compound; space group; system; theory; remark; result
Ir₂NiZr; P4/mmm; iron at the nickel position, 1 in 8; PBEsol; -; "electronic DOS in a window of about ±0.4 eV centered on the Fermi energy 0.784 states/eV per atom; spin polarization near the Fermi level -3.00 %; max. atomic spin moment m_s 1.928 μ_B"
ScTiAs2; C2/m; -; BEEF-vdW; doubtful: it includes the strain energy of another functional's geometry; formation energy -1.05 eV per atom
Ta4InSe4S4; F-43m; (001) surface, 5.2 Å film; PBEsol; -; surface energy per unit area 0.47 J/m²
BaLaN₅Zr₂; P4/mmm; -; PBEsol; -; atomic volume 15.9 Å^3/atom
Mg₆SSe₂Te₃; P31m; -; r²SCAN; -; "Voigt–Reuss–Hill shear modulus 15.77 GPa; polycrystalline Young's modulus (Hill) 42.25 GPa; energy of mixing ΔE_mix (reference states: Mg₂SeTe and Mg₂STe, both in space group P3m1) -1.155 meV atom⁻¹; Poisson's ratio (Voigt–Reuss–Hill average) 0.339; aggregate compressional wave velocity V_P 4.354 km s⁻¹; transverse acoustic velocity v_T in polycrystalline form 2.148 km s⁻¹"
Ag₃Ta; P4/mmm; -; r²SCAN; doubtful: the cell and its end members may not have kept one structure; ΔE_mix vs. Im3̄m Ta and Im3̄m Ag 388.7 meV atom⁻¹
AlPtTa; F4̄3m; -; r²SCAN; -; "lattice parameter along the a axis 6.035 angstrom; crystal density 12.18 g/cm³; nearest-neighbor distance averaged over all atoms 2.613 angstrom; shortest interatomic distance d_min 2.613 angstrom"
Hf₂N₄TiZr(112̄0) surface; R3̄m; 6.3 Å film; HSE06; -; vacuum work function 3.09 eV